Calculated properties

crystal, space group, theory, result
Mg₂RhPd₂Zn₅, #127, r2SCAN, average net Bader charge per Mg atom 1.58 e; average net Bader charge per Rh atom -0.72 e; average net Bader charge per Pd atom -1.27 e; average net Bader charge per Zn atom 0.02 e
C₁₂H₁₂HgN₆O₈, #2, r2SCAN+rVV10, average net Bader charge per Hg atom 1.11 e; average net Bader charge per C atom 0.43 e; average net Bader charge per O atom -0.73 e; average net Bader charge per N atom -0.58 e; average net Bader charge per H atom 0.25 e
SrMg₅Pt₂, #71, r2SCAN, average net Bader charge per Sr atom 1.38 e; average net Bader charge per Mg atom 1.27 e; average net Bader charge per Pt atom -3.87 e
Cs₅Mn₂S₆, #15, r2SCAN+rVV10, average net Bader charge per Cs atom 0.80 e; average net Bader charge per Mn atom 1.21 e; average net Bader charge per S atom -1.07 e
La₂RhRuO₈, #2, r2SCAN, average net Bader charge per La atom 2.21 e; average net Bader charge per Rh atom 1.72 e; average net Bader charge per Ru atom 2.18 e; average net Bader charge per O atom -1.04 e
Rb₂CuTe₂, #12, r2SCAN+rVV10, average net Bader charge per Rb atom 0.77 e; average net Bader charge per Cu atom 0.10 e; average net Bader charge per Te atom -0.82 e
Rb₄Pu₃ZrS₈, #166, r2SCAN+rVV10, average net Bader charge per Rb atom 0.79 e; average net Bader charge per Pu atom 1.74 e; average net Bader charge per Zr atom 2.14 e; average net Bader charge per S atom -1.32 e
GeAsTe3, P-31m, r2SCAN+rVV10, average net Bader charge per Ge atom 0.31 e; average net Bader charge per As atom 0.27 e; average net Bader charge per Te atom -0.19 e
LiPb2MnO6, R3, r2SCAN, average net Bader charge per Li atom 0.91 e; average net Bader charge per Pb atom 1.90 e; average net Bader charge per Mn atom 1.96 e; average net Bader charge per O atom -1.11 e
RhCu2, Cm, r2SCAN, average net Bader charge per Rh atom -0.26 e; average net Bader charge per Cu atom 0.13 e
KPaNb₂O₈, #164, r2SCAN, average net Bader charge per K atom 0.89 e; average net Bader charge per Pa atom 3.08 e; average net Bader charge per Nb atom 2.71 e; average net Bader charge per O atom -1.17 e
C₈H₅NO, #14, r2SCAN+rVV10, average net Bader charge per C atom 0.25 e; average net Bader charge per H atom 0.10 e; average net Bader charge per O atom -1.18 e; average net Bader charge per N atom -1.29 e